Calculated properties

crystal & space group & system & functional & result \\
\hline
LuZrCo$_{4}$ & F$\bar{4}$3m & - & r2SCAN & bulk elastic modulus 143 GPa \\
(110)-oriented CaTm$_{5}$MgS$_{8}$ surface & Immm & - & r2SCAN & surface energy per unit area 0.62 J m-2 \\
Ba$_{4}$Ta$_{6}$O$_{19}$ & I23 & - & HSE06 & computed minimum vertical gap between the valence and conduction bands 3.40 eV \\
Na$_{2}$NiBeGa$_{4}$As$_{3}$ & R3m & spin-orbit: if heavy & r2SCAN & intrinsic (phonon-limited) resistivity along the easy transport direction at 300 K 18.83 μΩ·cm; ratio of the largest to the smallest principal resistivity 640.85; phonon-limited resistivity at 77 K from the Ziman formula (r2SCAN, including any spin-orbit correction) 4.38 μΩ·cm; (1/ρ)(dρ/dT) of the phonon-limited resistivity at 300 K in r2SCAN with any SOC correction 0.364 % per K; Drude relaxation time at 300 K (r2SCAN, with any spin-orbit correction) 19.7 fs; plasma energy ħω_p calculated with r2SCAN, including any SOC shift 2.97 eV \\